First-principles data

Q: What does DFT-LDA give for TaWCr2 [#225]?
A: The density of states within about 0.4 eV of the Fermi level is 0.620 states/eV per atom.

Q: What does HSE12s give for the (100) surface of LaPdGe2Si [I4mm] (8.9 Å film)?
A: The calculated band gap is 0.00 eV.

Task: estimate the AM05 result for Ti3CoPd2 [#123].
Answer: density of states within about 0.4 eV of the Fermi level 1.230 states/eV per atom and largest spin moment on one atom 0.008 μB

Task: estimate the SevenNet-0 (machine-learned potential) result for the ZrAu (100) surface [#129] (12.3 Å slab).
Answer: surface energy 1.57 J/m²

Q: What does DFT (PBEsol) give for a neutral vacancy on the scandium sublattice (14-fold site) in Y2Sc2O [#123] (30-atom host supercell, chemical potentials taken from the elemental phases)?
A: The formation energy is 2.64 eV.

Task: estimate the PBEsol+U result for In substituting for Cu in CuBC4N4 [P-43m] (1 in 4).
Answer: net spin moment of the cell 1.998 μB

Task: estimate the r2SCAN meta-GGA result for BaPd2Zn2 [#69].
Answer: volume 20.9 Å³ per atom

Task: estimate the r2SCAN meta-GGA result for a gallium-for-gold substitution (14-fold site) in Mg4Au3Cu [#166] (1 in every 12 substituted).
Answer: substitution energy 0.96 eV

Q: What does optB88-vdW give for a copper-for-palladium substitution (site 1 of 4) in Pd9Au2Zn [#123] (1 in every 18 substituted) (remark: doubtful: it includes the strain energy of another functional's geometry)?
A: The substitution energy is -0.13 eV.

Task: estimate the rev-vdW-DF2 result for the MoIr2Al (110) surface [#123] (4.0 Å slab).
Answer: work function 5.05 eV

Q: What does DFT (PBEsol) give for Ta2PtNiCu2Al2 [P-4m2]?
A: The density of states within about 0.4 eV of the Fermi level is 0.472 states/eV per atom.

Task: estimate the DFT (PBEsol) result for TaMn3Cr2 [#65].
Answer: volume 11.9 Å³ per atom

Q: What does DFT (PBEsol) give for Fe2RhNi9 [#123]?
A: The density of states within about 0.4 eV of the Fermi level is 1.116 states/eV per atom, the spin polarisation near the Fermi level is -48.98 % and the largest spin moment on one atom is 2.882 μB.

Q: What does HSE06 hybrid DFT give for the ordered Rb0.5Li0.5Cl (100) surface [#129] (4.7 Å slab)?
A: The ionization potential is 7.50 eV.

Task: estimate the DFT (PBEsol) result for the MgPdGa (100) surface [#62] (11.6 Å slab).
Answer: work function 3.80 eV

Task: estimate the r2SCAN+rVV10 result for a neutral N vacancy (site 5 of 6) in Zr4TiNbN6 [P3m1] (48-atom cell).
Answer: density of states within about 0.4 eV of the Fermi level 0.364 states/eV per atom

Q: What does rVV10 give for a neutral vacancy on the chlorine sublattice (site 1 of 2) in RuCl2Br [#9] (cell size N_atoms = 32)?
A: The density of states within about 0.4 eV of the Fermi level is 0.756 states/eV per atom.

Q: What does vdW-DF-C09 give for Ti2Cr2CuTe8 [#44] (remark: doubtful: it includes the strain energy of another functional's geometry)?
A: The formation energy is -0.32 eV per atom.

Task: estimate the r2SCAN meta-GGA result for the ScWN3 (010) surface [#11] (5.2 Å slab).
Answer: electron affinity 2.98 eV

Q: What does DFT (PBEsol) give for a nickel-for-cobalt substitution (site 3 of 3) in Co3PtAl4 [#123] (1 in every 12 substituted)?
A: The density of states within about 0.4 eV of the Fermi level is 0.500 states/eV per atom.

Task: estimate the r2SCAN+SOC result for the V4WRu (101) surface [#123] (11.3 Å slab) (remark: doubtful: it includes the strain energy of another functional's geometry).
Answer: surface energy 3.24 J/m²

Task: estimate the HSEsol result for a thin film exposing the (110) face of PtNiAl2 (thickness ≈ 8 Å, Ga substituted for the outermost Al) (remark: doubtful).
Answer: density of states within about 0.2 eV of the Fermi level 0.332 states/eV per atom

Task: estimate the r2SCAN meta-GGA result for the (11-20) surface of BaGa5 [P6/mmm] (9.1 Å film).
Answer: work function 3.24 eV

Task: estimate the r2SCAN meta-GGA result for NiAl2 [#12].
Answer: volume 13.2 Å³ per atom